Within MS0, Zr4CP3 (No. 221) (remark: doubtful: the cell and its end members may not have kept one structure) is found to have an excess enthalpy over a mechanical mixture of Fm-3m ZrC and Fm-3m ZrP of 173.3 meV/atom.